First-principles data

- OH-covered Si(111), one OH per surface Si, after OH→F exchange of 0.9 groups per nm², removal of one surface atom as SiF(g), 1.15 nm^2 surface supercell: HSE06//r²SCAN+rVV10 (remark: not checked against measurements; an upper bound) ΔE_removal at the most favorable site found, with any ligands drawn from the surface 6.13 eV